Computed values

Formula & Space group & System & Functional & Remark & Result & lab value \\
\hline
Lu6TeO12 & R-3 & - & r2SCAN+rVV10 & - & theoretical E$_{gap}$ 3.35 eV & - \\
(001) Al surface & - & film thickness 10.0 Å & rSCAN & - & E$_{vac}$ − E$_F$ 4.44 eV & work function = 4.41 eV (fcc, (001) face) \\
Co$_4$Al$_{13}$ & Pnnm, #58 & $\mathrm{Hg_{Al}}$ defect (site 8 of 15), substitution level 1/78 & r2SCAN & - & energy of substitution 1.42 eV & - \\
mullite-type Bi$_2$Al$_4$O$_9$ & - & $\mathrm{P_{O}}$ defect (site 2 of 4), substitution level 1/18 & PBEsol & doubtful: the k-mesh, or the interpolation on it, may be too coarse & total spin magnetic moment of the cell 0.500 Bohr magnetons; maximum local spin moment 0.191 Bohr magnetons & - \\
BaSr$_3$Sb$_2$O & I4mm, #107 & $\mathrm{Cl_{O}}$ defect, substitution level 1/5 & LDA & doubtful: it includes the strain energy of another functional's geometry & energy of substitution 3.19 eV & - \\
ZrRh$_2$Cu & Fm$\bar{3}$m, #225 & $\mathrm{Vac_{Cu}}$ (q = 0) defect, supercell of 32 atoms & HSE03 & - & DOS near E$_F$ (about ±0.4 eV) 0.481 states/eV per atom & - \\
ScInN2 & R3m & - & r2SCAN & - & lattice parameter along the a axis 3.246 Å; lattice parameter c 63.07 Å & - \\
Co$_5$NiAg$_2$ & Cm, #8 & $\mathrm{Au_{Ag}}$ defect (next to 2 Ag and 11 Co), substitution level 1/6 & PBEsol & - & lattice parameter along the a axis 9.064 Å; b 2.588 Å; lattice parameter c 8.762 Å; average of the 13 shortest interatomic distances from the doping site 2.673 Å; change in cell volume per atom 0.155 % & - \\
rock-salt ZrC & Fm-3m & Cd substituting for Zr, 6.25% Cd & r2SCAN & - & lattice parameter along the a axis 4.720 Å; average of the 6 shortest interatomic distances from the doping site 2.460 Å; change in cell volume per atom 0.554 % & - \\
CaMg2MnSe4 & Fmmm & - & r2SCAN & - & maximum local spin moment 4.483 Bohr magnetons & - \\
(110) Sc$_2$CrF$_8$ surface & C2/m, #12 & film thickness 5.1 Å & r2SCAN+SOC & doubtful: it includes the strain energy of another functional's geometry & E$_{surf}$ 0.63 J m⁻² & - \\
Nb$_2$S & C2/m, #12 & $\mathrm{Se_{S}}$ defect (site 1 of 2), substitution level 1/12 & HSE06 & doubtful: it includes the strain energy of another functional's geometry & energy of substitution 0.49 eV & - \\